formula	space group	system	theory	remark	result
MgZn₃Se₄	P4̄3m	substitutional Bi impurity at the Mg site (Bi_Mg), ordered compound, μi set to the pure elements	rev-vdW-DF2 with HSE06 band edges	not checked against measurements	formation energy with Fermi level in mid gap 3.01 eV; most stable charge with Fermi level in mid gap 1 e
Al₄Sb₃As	P4̄3m	B in an interstitial position (Bᵢ), ordered compound, μi set to the pure elements	hybrid DFT (HSE06)	a lower state may be missing; not checked against measurements	formation energy with Fermi level in mid gap 3.51 eV; most stable charge with Fermi level in mid gap 1 e; formation energy with Fermi level at valence band top (charge +1) 2.80 eV; formation energy with Fermi level at valence band top (charge 0) 3.80 eV; formation energy with Fermi level at valence band top (charge -1) 4.81 eV
ferroelectric SrBi₂Ta₂O₉	-	substitutional Li impurity at the Sr site (Li_Sr), chemical potentials referenced to the elemental phases	rev-vdW-DF2 with HSE06 band edges	not checked against measurements	formation energy with Fermi level in mid gap 3.82 eV; most stable charge with Fermi level in mid gap -1 e
Si2CN4	Aea2	Ir on Si's site, with the pure elements as reservoirs	hybrid DFT (HSE06)	a hybrid suits this metal reservoir poorly; not checked against measurements	formation energy with Fermi level in mid gap 6.91 eV; most stable charge with Fermi level in mid gap -1 e; formation energy with Fermi level at valence band top (charge +1) 5.86 eV; formation energy with Fermi level at valence band top (charge 0) 7.26 eV; formation energy with Fermi level at valence band top (charge -1) 9.80 eV; formation energy with Fermi level at valence band top (charge -2) 14.12 eV
AlSb	-	Mn in an interstitial position (Mnᵢ), chemical potentials referenced to the elemental phases	r2SCAN+rVV10 with HSE06 band edges	a lower state may be missing; not checked against measurements	formation energy with Fermi level in mid gap 1.66 eV; most stable charge with Fermi level in mid gap 1 e
Ga₇AlAs₈	F4̄3m	Li in an interstitial position (Liᵢ), ordered compound, μi set to the pure elements	rev-vdW-DF2 with HSE06 band edges	a lower state may be missing; not checked against measurements	formation energy with Fermi level in mid gap -0.36 eV; most stable charge with Fermi level in mid gap 1 e
rhombohedral Bi₂Se₃	-	Na in an interstitial position (Naᵢ), chemical potentials referenced to the elemental phases	hybrid DFT (HSE06)	a lower state may be missing; not checked against measurements	formation energy with Fermi level in mid gap -1.56 eV; most stable charge with Fermi level in mid gap 1 e; formation energy with Fermi level at valence band top (charge +1) -1.98 eV
BiSbTe3	P2/m	Ge on Sb's site, an ordered alloy, with the pure elements as reservoirs	rev-vdW-DF2 with HSE06 band edges	an unsure finite-size correction; not checked against measurements	formation energy with Fermi level in mid gap -0.01 eV; most stable charge with Fermi level in mid gap -1 e
tetragonal PbTiO₃	P4mm	substitutional Be impurity at the Pb site (Be_Pb), chemical potentials referenced to the elemental phases	hybrid DFT (HSE06)	not checked against measurements	formation energy with Fermi level in mid gap -1.88 eV; most stable charge with Fermi level in mid gap 0.00 e; formation energy with Fermi level at valence band top (charge 0) -1.88 eV
ZrSiO₄	I4₁/amd	substitutional Pb impurity at the Zr site (Pb_Zr), chemical potentials referenced to the elemental phases	rev-vdW-DF2 with HSE06 band edges	not checked against measurements	formation energy with Fermi level in mid gap 9.03 eV; most stable charge with Fermi level in mid gap 0.00 e
Pb₂ZrTiO₆	R3m	substitutional Ir impurity at the Pb site (Ir_Pb), substitutional 3a site bonded to 9 O, mean bond length at the site 2.77 Å, atoms exchanged with the pure elemental phases	rev-vdW-DF2 with HSE06 band edges	a lower state may be missing; not checked against measurements	formation energy with Fermi level in mid gap 3.44 eV; most stable charge with Fermi level in mid gap -1 e
GaSb	-	substitutional Au impurity at the Ga site (Au_Ga), chemical potentials referenced to the elemental phases	rev-vdW-DF2 with HSE06 band edges	an unsure finite-size correction; not checked against measurements	formation energy with Fermi level in mid gap 1.18 eV; most stable charge with Fermi level in mid gap -2 e
MgZnO₂	Pmc2₁	substitutional Ta impurity at the Zn site (Ta_Zn), ordered compound, μi set to the pure elements	r2SCAN with HSE06 band edges	a lower state may be missing; an unsure finite-size correction; not checked against measurements	formation energy with Fermi level in mid gap -3.15 eV; most stable charge with Fermi level in mid gap 3 e
cubic La₂O₃	-	substitutional Ta impurity at the La site (Ta_La), Wyckoff position 24d, 6 O neighbors, mean distance 2.45 Å, chemical potentials referenced to the elemental phases (Δμi = 0)	hybrid DFT (HSE06)	a lower state may be missing; a hybrid suits this metal reservoir poorly; not checked against measurements	formation energy with Fermi level in mid gap 0.40 eV; most stable charge with Fermi level in mid gap 2 e; formation energy with Fermi level at valence band top (charge +2) -4.54 eV
GaAlSb₂	P4̄m2	Pt in an interstitial position (Ptᵢ), ordered compound, μi set to the pure elements	rev-vdW-DF2 with HSE06 band edges	a lower state may be missing; not checked against measurements	formation energy with Fermi level in mid gap 0.85 eV; most stable charge with Fermi level in mid gap 0.00 e
cubic SrTiO₃	Pm3̄m	substitutional Er impurity at the Ti site (Er_Ti), chemical potentials referenced to the elemental phases	r2SCAN with HSE06 band edges	the guest's 4f shell is frozen; not checked against measurements	formation energy with Fermi level in mid gap 2.09 eV; most stable charge with Fermi level in mid gap -1 e
Ga₃AlP₄	P4̄3m	substitutional Re impurity at the Al site (Re_Al), atomically ordered alloy, growth limit most favourable to defect formation, rhenium and aluminum chemical potentials of -0.13 and -0.83 eV, respectively, measured from the elements	r2SCAN with HSE06 band edges	not checked against measurements	formation energy with Fermi level in mid gap 2.20 eV
B1 PbSe	-	substitutional Ge impurity at the Pb site (Ge_Pb), chemical potentials referenced to the elemental phases	r2SCAN+rVV10 with HSE06 band edges	not checked against measurements	formation energy with Fermi level in mid gap 1.24 eV; most stable charge with Fermi level in mid gap 0.00 e
luzonite Ga3AlAs4	P-43m	Ni on Al's site, an ordered alloy, with the pure elements as reservoirs	r2SCAN with HSE06 band edges	not checked against measurements	formation energy with Fermi level in mid gap 1.83 eV; most stable charge with Fermi level in mid gap -1 e
Al₈SbAs₇	F4̄3m	substitutional Co impurity at the Al site (Co_Al), ordered-alloy host, Wyckoff position 16e, coordinated by 3 As and 1 Sb (mean bond length 2.49 Å), elemental reservoirs	rev-vdW-DF2 with HSE06 band edges	not checked against measurements	formation energy with Fermi level in mid gap 2.06 eV; most stable charge with Fermi level in mid gap 0.00 e
MgZnSe₂	P4̄m2	substitutional Pd impurity at the Zn site (Pd_Zn), ordered compound, μi set to the pure elements	hybrid DFT (HSE06)	a hybrid suits this metal reservoir poorly; not checked against measurements	formation energy with Fermi level in mid gap 2.33 eV; most stable charge with Fermi level in mid gap 0.00 e; formation energy with Fermi level at valence band top (charge +1) 1.91 eV; formation energy with Fermi level at valence band top (charge 0) 2.33 eV; formation energy with Fermi level at valence band top (charge -1) 3.89 eV; formation energy with Fermi level at valence band top (charge -2) 6.78 eV
zinc-blende ZnS	F-43m	Ba on Zn's site, with the pure elements as reservoirs	hybrid DFT (HSE06)	not checked against measurements	formation energy with Fermi level in mid gap -0.17 eV; most stable charge with Fermi level in mid gap 0.00 e; formation energy with Fermi level at valence band top (charge +2) -0.59 eV; formation energy with Fermi level at valence band top (charge +1) -0.39 eV; formation energy with Fermi level at valence band top (charge 0) -0.17 eV
rhombohedral YOF	R3̄m	Ar in an interstitial position (Arᵢ), chemical potentials referenced to the elemental phases	r2SCAN with HSE06 band edges	a lower state may be missing; not checked against measurements	formation energy with Fermi level in mid gap 4.66 eV; most stable charge with Fermi level in mid gap 0.00 e
Al2SbAs	P-4m2	P on As's site, an ordered alloy, with the pure elements as reservoirs	hybrid DFT (HSE06)	not checked against measurements	formation energy with Fermi level in mid gap -0.09 eV; most stable charge with Fermi level in mid gap 0.00 e; formation energy with Fermi level at valence band top (charge 0) -0.09 eV
galena (PbS)	Fm-3m	interstitial Cr, with the pure elements as reservoirs	rev-vdW-DF2 with HSE06 band edges	a lower state may be missing; not checked against measurements	formation energy with Fermi level in mid gap 1.55 eV; most stable charge with Fermi level in mid gap 1 e
tetragonal BaTiO₃	P4mm	substitutional Ca impurity at the Ba site (Ca_Ba), chemical potentials referenced to the elemental phases	rev-vdW-DF2 with HSE06 band edges	the perfect host is probably unstable at 0 K; not checked against measurements	formation energy with Fermi level in mid gap 0.33 eV; most stable charge with Fermi level in mid gap 0.00 e
Zn₄SeS₃	P4̄3m	substitutional I impurity at the S site (I_S), ordered compound, μi set to the pure elements	hybrid DFT (HSE06)	not checked against measurements	formation energy with Fermi level in mid gap 1.25 eV; most stable charge with Fermi level in mid gap 1 e; formation energy with Fermi level at valence band top (charge +1) -0.26 eV
InAl3P4	P-43m	interstitial Cr, an ordered alloy, with the pure elements as reservoirs	hybrid DFT (HSE06)	a lower state may be missing; a hybrid suits this metal reservoir poorly; not checked against measurements	formation energy with Fermi level in mid gap 1.05 eV; most stable charge with Fermi level in mid gap 1 e; formation energy with Fermi level at valence band top (charge +2) -0.38 eV; formation energy with Fermi level at valence band top (charge +1) -0.15 eV; formation energy with Fermi level at valence band top (charge 0) 2.19 eV
α-As₂Te₃	C2/m	substitutional Nb impurity at the As site (Nb_As), 4i Wyckoff site, 6 Te neighbours, mean distance 2.87 Å, chemical potentials set to the elemental phases	r2SCAN+rVV10 with HSE06 band edges	not checked against measurements	formation energy with Fermi level in mid gap -0.81 eV; most stable charge with Fermi level in mid gap 1 e
As₂Se₃	C2/m	substitutional Gd impurity at the As site (Gd_As), 4i Wyckoff site, 6 Se neighbours, mean distance 2.68 Å, chemical potentials set to the elemental phases	r2SCAN+rVV10 with HSE06 band edges	the guest's 4f shell is frozen; not checked against measurements	formation energy with Fermi level in mid gap -4.65 eV; most stable charge with Fermi level in mid gap 0.00 e
cristobalite-like GeSe₂	I4̄2d	substitutional Ca impurity at the Ge site (Ca_Ge), chemical potentials referenced to the elemental phases	rev-vdW-DF2 with HSE06 band edges	not converged with the cell's size; not checked against measurements	formation energy with Fermi level in mid gap -1.37 eV; most stable charge with Fermi level in mid gap 0.00 e
β-MoSi2	P6222	interstitial Au, with the pure elements as reservoirs	hybrid DFT (HSE06)	an unsure finite-size correction; a lower state may be missing; not checked against measurements	formation energy with Fermi level in mid gap 6.62 eV; most stable charge with Fermi level in mid gap 1 e; formation energy with Fermi level at valence band top (charge +1) 6.35 eV; formation energy with Fermi level at valence band top (charge -1) 7.17 eV